First-principles data

DFT (r2SCAN) run on InAl2NAs2 in I-4m2, neutral vacancy on the N sublattice (V_N), 30 atoms per supercell (remark: doubtful: the moment doesn't fit the electron count, so bands are partly filled on this k-mesh) finished: calculated E_LUMO − E_HOMO = 0.000 eV
SG4 run on TaNb2C3 in P4/nmm (remark: doubtful: it includes the strain energy of another functional's geometry) finished: formation energy per atom = -0.66 eV atom⁻¹
DFT (r2SCAN) run on Ag4SnSe5 in I4/m finished: lattice parameter a = 8.887 angstrom, c-axis length = 5.519 angstrom
MS0 run on (110)-oriented Ta3Cr surface in P4/mmm, 6.7 Å thick film finished: work function Φ = 4.72 eV
DFT (r2SCAN) run on Hf2Ta6SiGe3 in C2 finished: average bond length from Si to its 10 closest atoms = 2.651 angstrom, average bond length from Ge to its 10 closest atoms = 2.683 angstrom
PBEsol+SOC run on Y2ZnMnO6 in C2/m, neutral O self-interstitial (O_i), 40 atoms per supercell finished: cell spin magnetic moment = 14 Bohr magnetons, max. atomic spin moment ms = 2.688 Bohr magnetons, highest atom-resolved orbital moment mL in absolute value = 0.021 Bohr magnetons
SevenNet-0 (machine-learned potential) run on La13Zn2 in P-1, neutral vacancy on the La sublattice (V_La) (site 1 of 7), supercell size: 30 atoms, chemical potential limit: La-rich finished: ΔEf = 0.43 eV
r²SCAN+D3(BJ) run on HfTiSSe3 in Pm (remark: doubtful: the gap is so narrow that the bands may be crossed or inverted) finished: calculated smallest valence-to-conduction band gap at the same k-point = 0.298 eV
hybrid DFT (HSE06) run on Hf3TiBi2P2 in P3m1, Sb at the Bi position (Sb_Bi) (next to 6 Hf), 1 out of 8 finished: electronic density of states near the Fermi level (within about 0.4 eV) = 0.251 states/eV per atom
rev-vdW-DF2 run on MgPd5Al4 in P4/mmm (remark: doubtful: it includes the strain energy of another functional's geometry) finished: formation energy per atom = -0.84 eV atom⁻¹
rVV10 run on W2Mo3S6Se4 in Cm, nanosheet, 1L nanosheet finished: hole effective mass mh* harmonically averaged over directions = 0.565 mₑ
DFT (r2SCAN) run on D019 Co3Pt in P6_3/mmc, neutral vacancy on the Pt sublattice (V_Pt), 24 atoms per supercell finished: mean outward displacement of first-shell atoms from the defect site = -0.049 angstrom, maximum host-atom displacement Δr_max = 0.058 angstrom
revTPSS run on (101)-oriented PoGa2Se4 surface in I4/m, 9.7 Å thick film (remark: doubtful: it includes the strain energy of another functional's geometry) finished: surface energy γ = 0.29 J/m2
hybrid DFT (HSE06) run on Sn2TiO4 in P4_2/mbc, Se at the Sn position (Se_Sn), 1 out of 8 finished: c-axis length = 5.845 angstrom, average distance from the impurity site to the 3 nearest atoms = 2.130 angstrom, relative variation of the volume per atom = 1.879 %
DFT-PBEsol run on YPd2Sn in Fm-3m finished: formation energy per atom = -0.90 eV atom⁻¹
DFT (r2SCAN) run on ordered Ga0.75Al0.25As in R3m, neutral vacancy on the As sublattice (V_As) (site 7 of 8), 48 atoms per supercell finished: mean outward displacement of first-shell atoms from the defect site = -0.217 angstrom, maximum host-atom displacement Δr_max = 0.489 angstrom
DFT (r2SCAN) run on (100)-oriented Y2Cu2Ga surface in Immm, 6.2 Å thick film finished: average distance from each atom to its closest neighbor = 2.647 angstrom, vertical distance between the film's topmost and bottommost nuclei = 4.105 angstrom, minimum nearest-neighbour distance = 2.392 angstrom
DFT (r2SCAN) run on Cu4BiP10 in R3m finished: electronic density of states near the Fermi level (within about 0.4 eV) = 0.149 states/eV per atom
hybrid DFT (HSE06) run on Rh3S8 in R-3, neutral S self-interstitial (S_i), 33 atoms per supercell finished: electronic density of states near the Fermi level (within about 0.4 eV) = 0.263 states/eV per atom
hybrid DFT (HSE06) run on BaTiO3 in P2_1/m, Sc at the Ba position (Sc_Ba), 1 out of 6 finished: calculated largest eigenvalue gap in the neighborhood of the Fermi level = 3.762 eV, calculated E_LUMO − E_HOMO = 1.593 eV, cell spin magnetic moment = 1 Bohr magnetons, max. atomic spin moment ms = 0.575 Bohr magnetons [observed: undoped BaTiO3 (tetragonal, P4mm): band gap 3.3 eV]
r²SCAN-L run on La6SnBi in P4/mmm, neutral La vacancy (next to 4 Bi and 8 La), 32-atom cell, from the pure elements (remark: doubtful: it includes the strain energy of another functional's geometry) finished: ΔEf = 0.73 eV
DFT (r2SCAN) run on (110)-oriented Ta2Mo3 surface in P4/mmm, 9.0 Å thick film finished: surface energy γ = 2.93 J/m2
DFT (r2SCAN) run on Mg3Cd2ZnSe6 in P3m1, neutral Cd vacancy (site 2 of 2), 48-atom cell finished: mean outward displacement of first-shell atoms from the defect site = -0.149 angstrom, maximum host-atom displacement Δr_max = 0.201 angstrom
r²SCAN+rVV10 run on Sc3Ge4 in Cmcm, neutral vacancy on the Sc sublattice (V_Sc) (7-fold site), supercell size: 42 atoms, chemical potential limit: Sc-rich finished: ΔEf = 3.54 eV